| Formula | System | Functional | Remark | Result |
|---|---|---|---|---|
| a-InGaZnO₄ model prepared by cooling at 270 K/ps | Ga atom (bonded to 4 O; 2.76 Å from the defect) at interstitial H (charge -1; as H on metal; nearest metals Zn at 1.6 Å, Zn at 2.0 Å, In at 2.7 Å, Ga at 2.8 Å and Zn at 3.1 Å) | HSE06 on r2SCAN geometries | such values missed their lab check; a learned potential made the glass; usually not the lowest form at this charge; includes a lasting rearrangement of the glass | quadrupole coupling C_Q of ⁷¹Ga -17.1 MHz |
| Ga₂O₃ (amorphous) | Ga atom (bonded to 5 O; to 6 O without the defect; 2.14 Å from the defect) at an O vacancy (charge +2; the missing O was bonded to 3 Ga; nearest metals Ga at 2.1 Å, Ga at 2.1 Å, Ga at 2.3 Å, Ga at 2.7 Å and Ga at 3.1 Å) | r2SCAN meta-GGA | such values missed their lab check; a learned potential made the glass | quadrupole coupling C_Q of ⁷¹Ga -16.8 MHz; field-gradient asymmetry η 0.74 |